Simulation summary

Hf$_2$TiC$_2$ (space group C2/m) was studied in r2SCAN, where its ρ$_{calc}$ equals 10.14 g/cm3, its E$_{hull}$ (compound itself excluded from the hull) equals 24 meV per atom, its cohesive energy E$_c$ equals 7.42 eV per atom and its N(E$_F$) equals 0.39 per eV per atom.